Cs4AuCuAs2 [C2/m], +1.5% [100] uniaxial strain | DFT (r2SCAN) (remark: doubtful) | average electronic part of the relative permittivity 6.311 | zero-frequency electronic refractive index (directional average) 2.512
KVCl6 [F-43m] | PET-MAD-S 1.6 (machine-learned potential) | average volume per atom 28.3 A^3/atom
CaLiYIn [F-43m] | DFT (r2SCAN) | mass density 3.846 g/cm^3 | average nearest-neighbor distance 3.276 Å | a-axis lattice constant 7.565 Å | Y-site bond length averaged over the 8 nearest neighbours 3.276 Å
KTlH2Cl4 [I422] | B3LYP | theoretical energy gap 5.53 eV